Cu3Au2Ca2 in C2/m, -1.2% uniaxial strain along [001] by r2SCAN -> maximum first-shell bond length around copper 3.217 Å, mean ε_trans 0.397 %